Formula & Space group & System & Method & Remark & Formation energy E_f [eV] \\
\hline
ThIrGa & P31m & neutral Th vacancy, 27-atom cell, from the pure elements & PBEsol & - & 4.42 \\
wurtzite cuprous hydride & - & neutral O at an interstitial site (O_i), 48-atom cell, Cu-rich & r²SCAN & doubtful: it includes the strain energy of another functional's geometry & -0.91 \\